Simulation summary

r2SCAN gives an O atom (bonded to 2 In and 1 Zn; to 3 In and 1 Zn without the defect; 3.34 Å from the defect) at an O vacancy (charge 0; the missing O was bonded to 3 In and 1 Zn; nearest metals In at 1.9 Å, In at 2.0 Å, In at 2.4 Å, Zn at 2.7 Å and Ga at 3.6 Å) in amorphous InGaZnO_x (In/Ga/Zn molar ratio 4/1/1) (remark: not checked against measurements; a learned potential made the glass; it may ionize in a larger cell; with the core hole its sign may differ) an O 1s binding energy shift in the initial-state approximation, relative to the O mean in the pristine film of -0.02 eV and a ΔEB(O 1s, initial state) with respect to the same site in the defect-free cell of -0.25 eV. HSE06 predicts that wurtzite GaN with Yb on 8.33% of the cation sites (stress-free, one quasi-random Ga44Yb4N48 cell) (remark: not checked against measurements) has a squared thickness-mode coupling factor k_t² of 3.3 %. HSE06 on r2SCAN geometries gives an O atom (bonded to 2 Ga and 1 Zn at 1.86 to 1.96 Å) in amorphous InGaZnO_x (In/Ga/Zn molar ratio 1/3/2) (melt-quench model no. 5, without defects) (remark: such values missed their lab check; a learned potential made the glass) a C_Q(¹⁷O) of 5.00 MHz. PBEsol on HSE06 geometries gives the Sn–Si complex (Sn_Si–Si_i) in Si (charge +1, spin 1/2, about Cs symmetry, nucleus: Si with 3 Si at 2.33 to 2.34 Å and 1 Sn at 2.53 Å, 4.7 Å from the atom with the most spin) (remark: this charge is never the stable one) a N↑ − N↓ in the atom's Voronoi cell of 0.016 electrons. transition-state theory on RPBE//r2SCAN+rVV10 gives the reaction GeH2* → GeH* + H* (decomposition of an adsorbed fragment; the group's H moves to a surface Ge atom that is bonded to its site) bridging neighbouring atoms of two dimers in one row (Ge and Ge) on otherwise clean Si(001)-2×1, with its top layer of Ge (2.36 nm² cell) (remark: r2SCAN+rVV10 missed its lab check on barriers; a lower path may exist; the reference surface relaxed to a lower form) a common logarithm of the reaction rate constant over the barrier (s⁻¹) at T = 400 °C of 6.0, a common logarithm of the reaction rate constant over the barrier (s⁻¹) at T = 600 °C of 7.7, a common logarithm of the reaction rate constant over the barrier (s⁻¹) at T = 800 °C of 8.7 and a common logarithm of the reaction rate constant over the barrier (s⁻¹) at T = 1000 °C of 9.4. PBEsol predicts that the (211) twin boundary in rutile SnO2 (remark: not checked against measurements) has a separation energy of 2.34 J/m^2. r2SCAN gives a Zn atom (neighbours O at 1.96, 2.03 and 2.03 Å; H at 1.65 Å; nearest metal Zn at 2.77 Å; 1.65 Å from the defect) at interstitial H (charge -1; as H on metal; nearest metals Zn at 1.6 Å, Zn at 1.8 Å, Zn at 2.6 Å, Ga at 2.9 Å and Zn at 3.2 Å) in amorphous GaZnO_x (Ga/Zn = 1/5) (remark: not checked against measurements; a learned potential made the glass; usually not the lowest form at this charge; without the cell's charged background, about 0.2 eV higher per unit of positive charge; with the core hole its sign may differ) a Zn 1s binding energy shift in the initial-state approximation, relative to the Zn mean in the pristine film of 0.58 eV and a ΔEB(Zn 1s, initial state) with respect to the same site in the defect-free cell of -0.66 eV. HSE06 on r2SCAN+rVV10 geometries predicts that a two-dimensional GeS monolayer with the SnS-type lattice (strained by +2% along armchair and clamped along zigzag, atoms relaxed from a polar structure) (remark: not checked against measurements) has a 2D in-plane polarisation of 552 pC/m and a cation effective charge over the full polar displacement of 3.9 e.